Task: estimate the r2SCAN+rVV10 result for Mg3GeSbN5 (P21).
Answer: crystal density 4.41 g cm⁻³, decomposition energy ΔE_d (compound minus competing phases) 42 meV/atom and cohesive energy E_c 4.27 eV/atom

Q: What does r²SCAN give for CaGaN (P4/nmm)?
A: The crystal density is 4.32 g cm⁻³, the decomposition energy ΔE_d (compound minus competing phases) is -12 meV/atom, the cohesive energy E_c is 4.10 eV/atom and the D(E_F) is 0.14 per eV per atom.
In the lab, CaGaN (phase not stated) shows a density of 4.29 g/cm³ (tetragonal).

Task: estimate the r²SCAN result for MgZnGe2As4 (No. 82).
Answer: crystal density 4.70 g cm⁻³, decomposition energy ΔE_d (compound minus competing phases) 16 meV/atom and cohesive energy E_c 3.08 eV/atom

Q: What does r2SCAN+rVV10 give for Cs2MgSn (No. 194)?
A: The crystal density is 3.84 g cm⁻³, the decomposition energy ΔE_d (compound minus competing phases) is 73 meV/atom and the cohesive energy E_c is 1.91 eV/atom.

Task: estimate the r²SCAN result for NiP (No. 225).
Answer: crystal density 4.68 g cm⁻³, decomposition energy ΔE_d (compound minus competing phases) 287 meV/atom, cohesive energy E_c 4.22 eV/atom and D(E_F) 0.41 per eV per atom

Q: What does r2SCAN+U give for monoclinic CuO (No. 15)?
A: The crystal density is 6.15 g cm⁻³ and the decomposition energy ΔE_d (compound minus competing phases) is -148 meV/atom.
When it is measured, the density is 6.5 g/cm³ (tenorite).

Task: estimate the r2SCAN+rVV10 result for Mg2SnS2Cl4 (No. 164).
Answer: crystal density 3.05 g cm⁻³, decomposition energy ΔE_d (compound minus competing phases) 2 meV/atom and cohesive energy E_c 3.71 eV/atom

Q: What does vdW-DF3-opt2 give for Ba3Pt3Al2 (P-62m)?
A: The crystal density is 7.67 g cm⁻³, the decomposition energy ΔE_d (compound minus competing phases) is 98 meV/atom and the D(E_F) is 0.53 per eV per atom.

Task: estimate the r2SCAN+U result for GdMo5O8 (No. 14).
Answer: crystal density 7.15 g cm⁻³ and decomposition energy ΔE_d (compound minus competing phases) 200 meV/atom

Task: estimate the r²SCAN result for BaOs2Si2 (I4/mmm).
Answer: crystal density 9.30 g cm⁻³, decomposition energy ΔE_d (compound minus competing phases) 77 meV/atom, cohesive energy E_c 5.99 eV/atom and D(E_F) 0.39 per eV per atom

Q: What does r2SCAN+rVV10 give for Bi2Hg4TaO3F7 (No. 7)?
A: The crystal density is 9.89 g cm⁻³, the decomposition energy ΔE_d (compound minus competing phases) is 48 meV/atom, the cohesive energy E_c is 3.88 eV/atom and the D(E_F) is 0.06 per eV per atom.

Task: estimate the r²SCAN result for MgAl2S4 (Fd-3m).
Answer: crystal density 2.60 g cm⁻³, decomposition energy ΔE_d (compound minus competing phases) 19 meV/atom and cohesive energy E_c 4.34 eV/atom

Q: What does GGA-PBEsol give for Ti2CdC (P63/mmc)?
A: The crystal density is 6.28 g cm⁻³, the decomposition energy ΔE_d (compound minus competing phases) is 18 meV/atom and the D(E_F) is 0.56 per eV per atom.

Task: estimate the r2SCAN+rVV10 result for Rb2SnCl2F2 (No. 62).
Answer: crystal density 3.64 g cm⁻³, decomposition energy ΔE_d (compound minus competing phases) 21 meV/atom and cohesive energy E_c 3.71 eV/atom

Q: What does r²SCAN give for Cu2SiO3 (No. 36)?
A: The crystal density is 4.72 g cm⁻³, the decomposition energy ΔE_d (compound minus competing phases) is 149 meV/atom and the cohesive energy E_c is 5.11 eV/atom.

Q: What does r²SCAN give for NaSc3S4 (No. 166)?
A: The crystal density is 3.16 g cm⁻³, the decomposition energy ΔE_d (compound minus competing phases) is 7 meV/atom, the cohesive energy E_c is 5.18 eV/atom and the D(E_F) is 0.41 per eV per atom.